When Ga incorporated on the Cu sublattice (Ga<sub>Cu</sub>) in Cu<sub>2</sub>SiS<sub>3</sub> (space group Cmc2<sub>1</sub>) (1 of 12 replaced) is calculated with LDA (remark: doubtful: it includes the strain energy of another functional's geometry), the substitution energy is 1.47 eV.
When Sc<sub>2</sub>S<sub>3</sub> (space group Fddd) is calculated with r2SCAN+D3(BJ), the calculated energy band gap is 1.30 eV. As measured, it has a band gap of 2.78 eV.
We ran LDA on Ta incorporated on the Nb sublattice (Ta<sub>Nb</sub>) in NbB<sub>3</sub> (space group C2/c) (25% Ta-doped) and found that its near-Fermi-level density of states (DOS, window half-width ≈ 0.4 eV) is 0.240 states/eV per atom.
When a neutral P vacancy (site 3 of 3) in Ga2Al2P3As (space group Pm) (32-atom cell) is calculated with r2SCAN (remark: doubtful), the total spin moment per cell is 0.333 Bohr magnetons and the largest on-site spin moment is 0.066 Bohr magnetons.
When a neutral missing Se atom (v<sub>Se</sub>) in TaMoS<sub>3</sub>Se (space group R3m) (simulation box of 24 atoms) is calculated with r2SCAN+D3(BJ) (remark: doubtful: the cells may differ in a second way, such as a distortion that only some of them made, so their differences needn't come from the stated change), the near-Fermi-level density of states (DOS, window half-width ≈ 0.4 eV) is 0.428 states/eV per atom.
When Y3Si2 (space group P4/mbm) is calculated with HISS, the near-Fermi-level density of states (DOS, window half-width ≈ 0.4 eV) is 0.610 states/eV per atom.
We ran PBEsol on In incorporated on the Mo sublattice (In<sub>Mo</sub>) in A15 Mo<sub>3</sub>Ge (1 of 24 replaced) and found that its substitution energy is 2.80 eV.
When Li<sub>2</sub>MgZrSe<sub>3</sub>S (space group Pm) is calculated with PBEsol, the directional harmonic mean hole mass ⟨1/m<sub>h</sub>*⟩⁻¹ is 0.503 m0, the arithmetic mean of the Voigt and Reuss shear moduli is 31.44 GPa, the VRH-averaged elastic modulus E is 77.97 GPa, the highest zone-center phonon frequency of the computed cell is 332.7 cm^-1, the mixing energy relative to Li<sub>2</sub>MgZrSe<sub>4</sub> and Li<sub>2</sub>MgZrS<sub>4</sub> in the P2/m structure is 10.10 meV per atom and the VRH Poisson's ratio is 0.240.
We ran LDA on Pb incorporated on the Mo sublattice (Pb<sub>Mo</sub>) in Nb<sub>2</sub>MoRu (space group Fm-3m) (1 of 8 replaced) (remark: doubtful: it includes the strain energy of another functional's geometry) and found that its substitution energy is 2.37 eV.
We ran HSE06 on a MnPd<sub>3</sub>Ga<sub>2</sub>(110) slab (space group P4/mmm) (4.4 Å thick layer) and found that its net spin moment is 0.78 Bohr magnetons per atom.
When Ta<sub>5</sub>Fe (space group P4/mmm) is calculated with vdW-DF-cx, the net spin moment is 0.06 Bohr magnetons per atom.
We ran PBEsol on CaMg<sub>5</sub>Cu<sub>2</sub> (space group Immm) and found that its enthalpy of formation is -0.05 eV per atom.
We ran r2SCAN on a Cd<sub>3</sub>S<sub>2</sub>Se(10-10) slab (space group P6<sub>3</sub>mc) (10.9 Å thick layer) and found that its calculated lowest direct band-gap energy E<sub>dir</sub> is 1.638 eV.
We ran MACE-MPA-0 (machine-learned potential) on Sr<sub>3</sub>PbCu<sub>2</sub>O<sub>6</sub> (space group C2) and found that its average volume per atom is 15.1 Å³/atom.
When a LaGe(100) slab (space group Cmcm) (9.1 Å thick layer) is calculated with r2SCAN, the mean nearest-neighbor separation is 2.791 Å, the height difference between the highest and lowest nuclei in the film is 7.110 Å and the minimum interatomic distance is 2.448 Å.
We ran rev-vdW-DF2 on Au incorporated on the Ir sublattice (Au<sub>Ir</sub>) (next to 6 Ir, 2 Ru and 5 Si) in RuIr<sub>3</sub>Si<sub>2</sub> (space group Pmc2<sub>1</sub>) (1 of 12 replaced) (remark: doubtful: it includes the strain energy of another functional's geometry) and found that its substitution energy is 1.17 eV.
We ran PET-OMat-S (machine-learned potential) on Pt incorporated on the Sn sublattice (Pt<sub>Sn</sub>) in Cu<sub>3</sub>Sn (space group P6<sub>3</sub>/mmc) (1 of 6 replaced) and found that its substitution energy is -0.33 eV.
When a D024 TiPt<sub>3</sub>(0001) slab (11.2 Å thick layer) is calculated with r2SCAN, the near-Fermi-level density of states (DOS, window half-width ≈ 0.2 eV) is 0.555 states/eV per atom.
We ran vdW-DF3-opt1 on Pb<sub>4</sub>SnSSe<sub>4</sub> (space group C2/m) (remark: doubtful: it includes the strain energy of another functional's geometry) and found that its enthalpy of formation is -0.56 eV per atom.
We ran GW (G₀W₀@r2SCAN) on C incorporated on the Ge sublattice (C<sub>Ge</sub>) (site 3 of 3) in SnGe<sub>6</sub>Si (space group I-4) (1 of 24 replaced) (remark: doubtful) and found that its calculated widest gap in the density of states around E<sub>F</sub> is 0.554 eV and its calculated energy gap between occupied and unoccupied states is 0.554 eV.
We ran PBEsol on a (11-20)-oriented film of Ru<sub>2</sub>Co<sub>2</sub>NiAl<sub>5</sub> (~8 Å thick, indexed on the ordered crystal's axes) and found that its a is 7.088 Å, its length of lattice vector b is 8.687 Å, its mean nearest-neighbor separation is 2.458 Å and its thickness between the outermost atoms is 6.378 Å.
We ran HSE06 on a neutral native Ge interstitial (Ge<sub>i</sub>) in Ba<sub>2</sub>Ag<sub>4</sub>Sn<sub>3</sub>Ge (space group P-4m2) (simulation box of 30 atoms) and found that its near-Fermi-level density of states (DOS, window half-width ≈ 0.4 eV) is 0.368 states/eV per atom.
When an InAl<sub>2</sub>As<sub>3</sub>(010) slab (space group Pmn2<sub>1</sub>) (12.4 Å thick layer) is calculated with HISS (remark: doubtful: it includes the strain energy of another functional's geometry), the surface energy is 0.67 J m⁻².
When LaCoPoO<sub>6</sub> (space group P312) is calculated with optPBE-vdW, the average electron effective mass is 1.35 m0.
We ran r2SCAN+D3(BJ)-ATM on Pd2ZnSi2 (space group C2/m) and found that its near-Fermi-level density of states (DOS, window half-width ≈ 0.4 eV) is 0.284 states/eV per atom.
When the (100) surface of Sc5SeS5 (space group C2/m) (16.4 Å film) is calculated with PBEsol, the surface energy is 1.58 J m⁻².
We ran MS-B86bl on the (100) surface of Nb5Fe (space group Cmmm) (6.8 Å film) (remark: doubtful: it includes the strain energy of another functional's geometry) and found that its surface energy is 2.27 J m⁻².
We ran r2SCAN+rVV10 on Nb<sub>3</sub>Au<sub>2</sub> (space group I4/mmm) and found that its near-Fermi-level density of states (DOS, window half-width ≈ 0.4 eV) is 0.607 states/eV per atom.
When a WPtAu(001) slab (space group P4/nmm) (12.3 Å thick layer) is calculated with vdW-DF3-opt2 (remark: doubtful), the work function is 5.36 eV.
When CdSnZn<sub>2</sub>Te<sub>4</sub> (space group I-4) is calculated with LDA, the directional harmonic mean hole mass ⟨1/m<sub>h</sub>*⟩⁻¹ is 0.478 m0.
We ran HISS on a Mg<sub>3</sub>HfNi<sub>4</sub>(110) slab (space group P4/mmm) (10.9 Å thick layer) and found that its near-Fermi-level density of states (DOS, window half-width ≈ 0.2 eV) is 0.423 states/eV per atom.
When CoAg3Al4 (space group C222) is calculated with PBEsol, the average volume per atom is 14.9 Å³/atom.